DFT results

LAK on r2SCAN geometries gives an O atom (bonded to 1 In, 2 Ga and 1 Zn; 3.95 Å from the defect) at an O vacancy (charge 0; the missing O was bonded to 2 Ga and 2 Zn; nearest metals Ga at 1.5 Å, Zn at 1.8 Å, Zn at 1.9 Å, Ga at 2.4 Å and Zn at 3.5 Å) in non-crystalline InGaZnO4 formed by cooling at 3 kelvin per picosecond (remark: such values missed their lab check; a learned potential made the glass) a C_Q(¹⁷O) of -3.16 MHz.
LAK on r2SCAN geometries predicts that an O atom (bonded to 2 In and 1 Zn; 2.85 Å from the defect) at an O vacancy holding two H (charge +2; as one H on metal and a hydroxyl; the missing O was bonded to 2 Ga and 1 Zn; nearest metals Ga at 1.9 Å, Ga at 2.0 Å, Zn at 2.9 Å, Ga at 3.3 Å and Ga at 3.3 Å) in In-Ga-Zn oxide (amorphous, 1:3:2 metal atomic ratio) (remark: such values missed their lab check; a learned potential made the glass) has a C_Q(¹⁷O) of 5.81 MHz.
LAK on r2SCAN geometries gives an O atom (bonded to 3 In and 1 Zn; 3.78 Å from the defect) at interstitial H (charge +1; as a hydroxyl; nearest metals Ga at 2.4 Å, In at 2.5 Å, Zn at 2.6 Å, In at 2.6 Å and Zn at 3.0 Å) in In-Ga-Zn oxide (amorphous, 2:1:1 metal atomic ratio) (remark: such values missed their lab check; a learned potential made the glass) a C_Q(¹⁷O) of 2.13 MHz.
HSE06 on r2SCAN geometries gives an O atom (bonded to 3 In and 1 Zn; 3.77 Å from the defect) at interstitial H (charge -1; as a hydroxyl; nearest metals Zn at 2.3 Å, In at 2.5 Å, In at 2.6 Å, In at 2.8 Å and In at 2.8 Å) in amorphous In-Zn-O with In:Zn = 1:1 (remark: such values missed their lab check; a learned potential made the glass; metals trap two of the electrons, and in HSE06 such forms are almost never as stable as charge +1; includes a lasting rearrangement of the glass; the sign means little, as η is near 1) a C_Q(¹⁷O) of 1.45 MHz.
HSE06 on r2SCAN geometries predicts that an O atom (bonded to 1 In and 3 Zn; 3.58 Å from the defect) at an O vacancy (charge +2; the missing O was bonded to 1 In and 3 Zn; nearest metals In at 1.6 Å, Zn at 2.5 Å, Zn at 2.5 Å, Zn at 2.7 Å and Ga at 3.0 Å) in amorphous In-Ga-Zn oxide (In:Ga:Zn = 1:1:4) (remark: such values missed their lab check; a learned potential made the glass) has a C_Q(¹⁷O) of -3.09 MHz.
LAK on r2SCAN geometries gives an O atom (bonded to 2 In, 1 Ga and 1 Zn at 1.92 to 2.53 Å) in In-Ga-Zn oxide (amorphous, 4:1:1 metal atomic ratio) (melt-quench model no. 4, without defects) (remark: such values missed their lab check; a learned potential made the glass) a C_Q(¹⁷O) of 2.76 MHz.
HSE06 on r2SCAN geometries predicts that an O atom (bonded to 5 Zn; 3.81 Å from the defect) at an O vacancy (charge +2; the missing O was bonded to 1 Ga and 2 Zn; nearest metals Zn at 2.0 Å, Ga at 2.0 Å, Zn at 2.5 Å, Zn at 3.2 Å and Ga at 3.2 Å) in amorphous Ga-Zn oxide (Ga:Zn = 1:5) (remark: such values missed their lab check; a learned potential made the glass) has a C_Q(¹⁷O) of -1.05 MHz.
r2SCAN predicts that an O atom (bonded to 2 In and 2 Ga; 2.30 Å from the defect) at an O vacancy holding one H (charge +1; as H on metal; the missing O was bonded to 2 In and 1 Ga; nearest metals Ga at 1.9 Å, In at 2.2 Å, In at 2.4 Å, Ga at 3.0 Å and Ga at 3.4 Å) in amorphous In-Ga-O with In:Ga = 1:2 (remark: such values missed their lab check; a learned potential made the glass) has a C_Q(¹⁷O) of 2.89 MHz and a quadrupole asymmetry parameter η of 0.12.
LAK on r2SCAN geometries gives an O atom (bonded to 2 In and 2 Zn at 1.98 to 2.38 Å) in In-Ga-Zn oxide (amorphous, 5:1:3 metal atomic ratio) (melt-quench model no. 1, without defects) (remark: such values missed their lab check; a learned potential made the glass) a C_Q(¹⁷O) of 5.08 MHz.
LAK on r2SCAN geometries predicts that an O atom (bonded to 4 Zn; 3.08 Å from the defect) at an O vacancy holding one H (charge +1; as H on metal; the missing O was bonded to 1 Ga and 3 Zn; nearest metals Zn at 1.8 Å, Zn at 1.9 Å, Zn at 2.3 Å, Ga at 2.8 Å and Zn at 3.3 Å) in amorphous In-Ga-Zn oxide (In:Ga:Zn = 1:3:6) (remark: such values missed their lab check; a learned potential made the glass; the sign means little, as η is near 1) has a C_Q(¹⁷O) of 2.13 MHz.
LAK on r2SCAN geometries predicts that an O atom (bonded to 2 In, 1 Ga and 1 Zn; 3.06 Å from the defect) at an O vacancy (charge +2; the missing O was bonded to 1 In, 1 Ga and 2 Zn; nearest metals Zn at 2.1 Å, Zn at 2.1 Å, In at 2.4 Å, Ga at 2.6 Å and In at 3.0 Å) in In-Ga-Zn oxide (amorphous, 2:1:3 metal atomic ratio) (remark: such values missed their lab check; a learned potential made the glass) has a C_Q(¹⁷O) of 2.83 MHz.
r2SCAN predicts that an O atom (bonded to 2 Ga and 2 Zn; 2.91 Å from the defect) at an O vacancy holding two H (charge +2; as one H on metal and a hydroxyl; the missing O was bonded to 3 In and 1 Ga; nearest metals Ga at 1.8 Å, In at 2.3 Å, In at 2.5 Å, In at 2.5 Å and Ga at 3.6 Å) in In-Ga-Zn oxide (amorphous, 2:1:2 metal atomic ratio) (remark: such values missed their lab check; a learned potential made the glass) has a C_Q(¹⁷O) of 4.23 MHz and a quadrupole asymmetry parameter η of 0.77.
r2SCAN gives an O atom (bonded to 3 In; 2.70 Å from the defect) (the lower in coupling of 2 such) at an O vacancy (charge 0; the missing O was bonded to 3 In; nearest metals In at 1.8 Å, In at 2.3 Å, In at 2.3 Å, In at 3.1 Å and In at 3.6 Å) in In-Ga-Zn oxide (amorphous, 10:1:1 metal atomic ratio) (remark: such values missed their lab check; a learned potential made the glass; it may ionize in a larger cell) a C_Q(¹⁷O) of 4.85 MHz and a quadrupole asymmetry parameter η of 0.27.
HSE06 on r2SCAN geometries predicts that an O atom (bonded to 1 In, 1 Ga and 1 Zn at 1.89 to 2.10 Å) (the lower in coupling of 2 such) in In-Ga-Zn oxide (amorphous, 3:1:2 metal atomic ratio) (melt-quench model no. 5, without defects) (remark: such values missed their lab check; a learned potential made the glass) has a C_Q(¹⁷O) of -4.48 MHz.
r2SCAN predicts that an O atom (bonded to 1 In, 1 Ga and 1 Zn; 3.62 Å from the defect) at interstitial H (charge -1; as a hydroxyl; nearest metals Zn at 2.3 Å, In at 2.6 Å, In at 2.8 Å, Zn at 2.9 Å and In at 2.9 Å) in In-Ga-Zn oxide (amorphous, 5:1:6 metal atomic ratio) (remark: such values missed their lab check; a learned potential made the glass; it may ionize in a larger cell; metals trap two of the electrons, and in HSE06 such forms are almost never as stable as charge +1) has a C_Q(¹⁷O) of 4.93 MHz and a quadrupole asymmetry parameter η of 0.78.
r2SCAN gives an O atom (bonded to 2 In and 2 Zn; 2.79 Å from the defect) at an O vacancy holding two H (charge +2; as one H on metal and a hydroxyl; the missing O was bonded to 2 In and 2 Zn; nearest metals Zn at 1.8 Å, Zn at 2.3 Å, In at 2.5 Å, In at 2.6 Å and Zn at 2.8 Å) in amorphous In-Zn-O with In:Zn = 1:3 (remark: such values missed their lab check; a learned potential made the glass) a C_Q(¹⁷O) of -1.47 MHz and a quadrupole asymmetry parameter η of 0.73.